Computed values

isolated neutral Rh–Cd atom pair, lowest electronic state found, head-on collision, vs. center-of-mass energy / scalar-relativistic ωB97M-V (remark: not checked against measurements) / turning-point distance for a collision energy of 1 eV: 2.062 Å / turning-point distance for a collision energy of 3 eV: 1.935 Å / turning-point distance for a collision energy of 10 eV: 1.721 Å / turning-point distance for a collision energy of 30 eV: 1.480 Å / turning-point distance for a collision energy of 100 eV: 1.197 Å / turning-point distance for a collision energy of 300 eV: 0.940 Å
clean (010) face of orthorhombic NiSi (Pnma, shortest axis b), N atom (bonded to 2 H and C) of intact adsorbed aniline, θ = 0.89 nm⁻² / PBEsol ΔSCF on r²SCAN+rVV10 geometries (remark: not checked against measurements; the thin slab distorts; the surface is metastable, as it has a lower form) / core-level N 1s binding-energy shift (relative to N bonded to 2 H and C in gaseous aniline, after adding the adsorbate-free surface's work function): -0.67 eV
Si-terminated IrSi(011) slab with Hf substituted at one Si site 4.5 Å below the surface, lattice constants ordered b < a < c / rev-vdW-DF2 (remark: this method missed its lab check on pure metals; a whole plane shifted sideways, so it may depend on the slab's size) / substitution energy E_sub (Hf on the Si site, elemental solid reference states): 0.25 eV
near-interfacial V_O defect with one S atom added, a-Al2O3 on a-InGaZnO4, 1.2 Å deep in a-Al2O3, measured from interface 1 / HISS (remark: one site in one model; includes a wider rearrangement of the stack; not checked against measurements) / energy released on binding a free S atom, with the defect in charge state +1 both before and after: 2.81 eV / energy released on binding a free S atom, with the defect in charge state 0 both before and after: 4.57 eV
amorphous Ga-Zn oxide (Ga:Zn = 2:1), O atom (bonded to 3 Ga; to 2 Ga without the defect; 3.22 Å from the defect) at interstitial H (charge -1; as H on metal; nearest metals Ga at 1.7 Å, Ga at 1.8 Å, Ga at 3.2 Å, Ga at 3.3 Å and Ga at 3.6 Å) / HSE06 on r²SCAN geometries (remark: such values missed their lab check; a learned potential made the glass; usually not the lowest form at this charge; includes a lasting rearrangement of the glass) / ¹⁷O quadrupole coupling constant (C_Q): 5.64 MHz
reaction Ti(N(CH3)2)2(NH)Cl* → Ti(N(CH3)2)2(NH)* + Cl* on N/Ti-terminated TiN(100) / optB88-vdW//rev-vdW-DF2 (remark: the same calculation in rev-vdW-DF2 missed its lab check) / transition-state energy relative to the adsorbed reactant: 1.08 eV
NiAl(110) surface carrying 1.1 F atoms per nm² on its terrace, etch step *NiF + *F → NiF2(g) (the Ni is an adatom, and takes F from the terrace), 0.92 nm² slab cell / r²SCAN+rVV10 (remark: not checked against measurements; the open-shell product is less sure) / reaction energy including product desorption: 3.31 eV / desorption energy of the product molecule: 3.41 eV / E_des of the product from its lowest-energy adsorbed state found: 3.72 eV
SiC [F-43m], cleavage on the (111) plane, cut between atomic planes 1.89 Å apart, with Si outermost on one side and C on the other / r2SCAN meta-GGA / broken-bond density: 12.2 per nm² / longitudinal elastic constant normal to the plane: 578 GPa
amorphous SiO2 with 4.1 OH per nm², reaction O-H* + AlEt3 → O-AlEt2* + C2H6 (AlEt3 = triethylaluminium) at a full inhibitor layer of (dimethylamino)trimethylsilane (bound by SiMe3(NMe2) + H* → SiC3H9* + C2H7N; 2.8 per nm²), 1.45 nm² cell, gas at 10 Pa / transition-state theory on ωB97M-V//r²SCAN+rVV10 (remark: not checked against measurements; one patch of a glass that a learned potential made; the slab has a lower form; with estimated vibrations) / log10(r_net / s⁻¹) per site at 150 °C, competing reactions neglected: -14.1 / log10(r_net / s⁻¹) per site at 250 °C, competing reactions neglected: -12.1 / log10(r_net / s⁻¹) per site at 350 °C, competing reactions neglected: -10.7
hydroxylated MgO(111), with 13.1 bridging OH per nm², C atom (in C6H18HfN3; bonded to 3 H and N; one of 6 alike) of the adsorbed product of the step O-H* + Hf(NMe2)4 → O-Hf(NMe2)3* + HNMe2, coverage 1.09 per nm² / PBEsol ΔSCF on r²SCAN+rVV10 geometries (remark: not checked against measurements; the product may have lower forms) / C 1s binding energy shift relative to C bonded to 3 H and one N in gas-phase TDMAH: -2.74 eV
SiGe (space group F-43m) doped with 2.2×10²⁰ cm⁻³ Ga occupying 0.926% of the Ge sublattice, ordered-alloy model, periodic arrangement of neutral dopant atoms, cell size and shape as in the undoped r2SCAN bulk / r2SCAN meta-GGA (remark: not checked against measurements) / change in the Fermi level's distance below the VBM on including SOC (rigid bands of the undoped host holding as many holes): 0.051 eV
a free-standing (010) film of 6 cation layers cut from monoclinic (P21/c) Hf0.5Zr0.5O2, Hf and Zr in alternate planes, with 1 × (O replaced by 2 Cl) on each face per 27 Å² cell / r²SCAN+rVV10 (remark: not checked against measurements) / cation interlayer relaxation Δd_1,2 vs. bulk (counted from the higher-E_vac surface): 0.5 % / cation interlayer relaxation Δd_2,3 vs. bulk (counted from the higher-E_vac surface): 0.0 % / cation interlayer relaxation Δd_3,4 vs. bulk (counted from the higher-E_vac surface): 0.2 % / cation interlayer relaxation Δd_4,5 vs. bulk (counted from the higher-E_vac surface): -0.1 % / cation interlayer relaxation Δd_5,6 vs. bulk (counted from the higher-E_vac surface): 2.6 %
SnO2 (tetragonal, P42/mnm) with 6.25% Nb occupancy of the Sn site (1.7×10²¹ cm⁻³), neutral dopants in a periodic supercell, undoped r2SCAN lattice parameters, without SOC / TASK on r²SCAN geometries (remark: the same calculation in HSE06 missed its lab check; dopant states pin the Fermi level, so the carrier count is an estimate) / c-axis optical effective mass of the undoped host at the same electron density in the rigid-band approximation: 0.256 m0 / optical effective mass perpendicular to the c axis (undoped host, rigid bands, same electron concentration): 0.311 m0
α-phase AlF3(11-20), ligand transfer F* + TiCl4 → Cl* + TiFCl3, which hands Cl to a top Al atom (originally bonded to 5 F), 1.39 nm² slab cell / ωB97M-V//r²SCAN+rVV10 (remark: r2SCAN+rVV10 missed its lab check on barriers; a higher saddle may lie on the way; a ligand has nearly transferred in the adsorbed state; a lower path may exist) / Ea from the adsorbed state: 0.39 eV
N on O's site in amorphous In-Ga-Zn oxide (In:Ga:Zn = 3:2:1), at an O site originally bonded to Ga at 1.88 Å, Zn at 2.15 Å, In at 2.17 Å, Ga at 2.25 Å, Fermi level at the conduction band minimum, against ½N2 and ½O2 / HSE06 (relaxed in HSE06) (remark: a learned potential made the glass; not checked against measurements, and a related check on crystals missed; one site in one model) / E_f (q = +1): 5.74 eV / E_f (q = 0): 4.50 eV / E_f (q = -1): 3.31 eV
MoBr4(g) + 2 CH3CH(CH3)OH(g) → Mo(s) + 2 CH3C(CH3)O(g) + 4 HBr(g) / optB88-vdW//rev-vdW-DF2 (remark: this method missed its lab check, putting depositions too far uphill) / ΔEel for the reaction: 2.55 eV / reaction Gibbs energy at 200 °C with all gaseous species at partial pressures of 1 bar: 0.02 eV / reaction Gibbs energy at 300 °C with all gaseous species at partial pressures of 1 bar: -0.40 eV / reaction Gibbs energy at 400 °C with all gaseous species at partial pressures of 1 bar: -0.82 eV
the reaction cyclo[C(CHCH)CHCHCHCH]* + O* → cyclo[C(CHC)CHCHCHCH]* + OH* on Ir(111) / rev-vdW-DF2 (remark: not checked against measurements) / energy change of the surface reaction, each species adsorbed on its own: 0.31 eV
the gas-phase dissociative ionization e⁻ + Ti(C5Me5)(OMe)2 → Ti(OMe)2⁺ + C5Me5 + 2 e⁻ / r²SCAN-D4//ωB97X-D3(BJ) (remark: not checked against measurements) / minimum energy thermochemically required for the reaction at 0 K: 10.12 eV
Zr-Cu compound Zr2Cu [C2/m, no. 12], structure optimized with r2SCAN, axes chosen so that a > c > b / LAK / constant-mean-free-path ρλ (harmonic mean over the three principal axes): 16.2 ×10⁻¹⁶ Ω m²
bare Cu(111) surface, reaction [C5H7O2]* + HfCp2Cl2 → Cl* + [C5H7O2]Hf(C5H5)2Cl* (HfCp2Cl2 = dichlorobis(cyclopentadienyl)hafnium) at a full inhibitor layer of acetylacetone (enol) (bound by Hacac → C5H7O2* + ½ H2; 2.7 per nm²), in-plane cell area 1.48 nm² / r²SCAN+rVV10 (remark: an unconfirmed saddle) / dTS(Hf–O), reacting atoms: 2.89 Å / dTS(Hf–Cl), reacting atoms: 2.44 Å / dTS(Cl–Cu), reacting atoms: 2.79 Å
F occupying the oxygen site in a-InGaZnO4, O site originally coordinated by Ga (1.82 Å), Zn (2.01 Å) and In (2.11 Å), EF at the CBM, referenced to ½F2 and ½O2 / HSE06 hybrid DFT (remark: a learned potential made the glass; not checked against measurements; one site in one model) / E_f (q = +1): -0.59 eV
aqueous conversion of [Cu(OH)(H2O)5]²⁺ (octahedral, triplet) to [Cu(OH)(H2O)4]²⁺ (square pyramidal, triplet), water in the balanced reaction taken as liquid / PBE0-D3(BJ)/SMD//B3LYP-D4 with no outer waters (remark: not checked against measurements; a ligand is largely a radical, so the oxidation state is only formal) / change in standard Gibbs free energy at 25 °C: 8.5 kJ/mol
the gas-phase dissociation HSCH2CH2SH⁻ (in loosely held pieces) → HSCH2CH2S⁻ + H, parent molecule: 1,2-ethanedithiol / ωB97M-V//ωB97X-D3(BJ) (remark: not checked against measurements; the ion is at best metastable) / dissociation energy at 0 K: 1.11 eV
erbium-doped GaN, rocksalt phase, doping level 8.33% of cation sites, fully relaxed, single Ga44Er4N48 SQS / r²SCAN+rVV10 / mean Ga charge state from Bader partitioning, positive for electron loss: 1.73 e / mean Er charge state from Bader partitioning, positive for electron loss: 1.97 e / mean N charge state from Bader partitioning, positive for electron loss: -1.75 e
gaseous ZnEt2(SMe2), name: (dimethyl sulfide)diethylzinc / binary-encounter-Bethe (BEB) theory on Hartree-Fock orbitals with an ωB97M-V threshold (remark: not checked against measurements) / total cross section for ionization by electron impact at 70 eV: 23.8 Å² / total cross section for ionization by electron impact at 100 eV: 23.1 Å² / total cross section for ionization by electron impact at 200 eV: 18.4 Å² / total cross section for ionization by electron impact at 500 eV: 11.0 Å² / total cross section for ionization by electron impact at 1000 eV: 6.75 Å²
CsCl-type ZnLa [Pm-3m, no. 221], r2SCAN-relaxed structure / r²SCAN with spin–orbit coupling + Boltzmann transport with a constant mean free path (remark: the same calculation in r2SCAN missed its lab check; the lattice has imaginary phonons at 295 K in one or more functionals) / ordinary low-field Hall coefficient RH at 295 K (negative for electrons): -1.38 ×10⁻¹⁰ m³/C
gaseous NbO⁺, triplet, cation of: niobium monoxide / r²SCAN-D4//ωB97X-D3(BJ) (remark: the singlet is spin-contaminated, so the true gap is probably about twice this) / S–T gap E_singlet − E_triplet (without ZPVE): 0.08 eV
CH3CO(ads) → CH3(ads) + CO(ads) on O-covered Ru(0001), initial O coverage 13.8 atoms nm⁻², slab cell with a surface area of 1.02 nm² / RPBE//rev-vdW-DF2 (remark: not checked against measurements) / energy change of the surface reaction, each species adsorbed on its own: 0.74 eV
rock salt-type AlN:Mg,Ti (12.5% Mg, 12.5% Ti, relative to all cations), fully relaxed, single Al36Mg6Ti6N48 SQS / DFT-LDA (remark: the same calculation in r2SCAN+rVV10 missed its lab check) / ΔE relative to wurtzite: 33.0 meV per formula unit
AsH2(tBu) adsorbed on hydroxylated α-Al2O3(0001), with 15.3 bridging OH per nm², 0.73 intact molecules per nm² / HSE06-D3//r²SCAN+rVV10 (remark: not checked against measurements) / adsorption energy, defined as E(adsorbate/surface) − E(surface) − E(free adsorbate): -0.62 eV
In-Ga-Zn oxide (amorphous, 1:3:2 metal atomic ratio), Zn atom (bonded to 4 O at 1.94 to 2.10 Å), undefected host, quenched structure no. 4 / r2SCAN meta-GGA (remark: such values missed their lab check; a learned potential made the glass) / ⁶⁷Zn quadrupolar coupling constant C_Q: 16.7 MHz / electric field gradient asymmetry parameter: 0.47
thermal ALD of TiSi2 on Si-terminated C54-TiSi2(111) from Ti(N(CH3)2)2Cl2, then Si2Cl6, then H2, doses: 10 Pa for 2 s then 100 Pa for 10 s then 100 Pa for 10 s, with 5 s purges / a mean-field microkinetic model on RPBE//rev-vdW-DF2 (worse than guessing on published processes) (remark: this model missed its lab check; growth from the precursor alone may be false; the model has no sink for the precursor's carbon, so any that stays limits growth; saturation is unsure, as dense layers rebuild the surface; no growth of TiSi2; that may be false, as this functional puts deposition too far uphill) / net Si gain per ALD cycle at a substrate temperature of 100 °C: 0.00 atoms/nm² / net Ti gain per ALD cycle at a substrate temperature of 100 °C: 0.00 atoms/nm² / net Si gain per ALD cycle at a substrate temperature of 200 °C: 0.00 atoms/nm² / net Ti gain per ALD cycle at a substrate temperature of 200 °C: 0.00 atoms/nm² / net Si gain per ALD cycle at a substrate temperature of 300 °C: 0.00 atoms/nm² / net Ti gain per ALD cycle at a substrate temperature of 300 °C: 0.00 atoms/nm²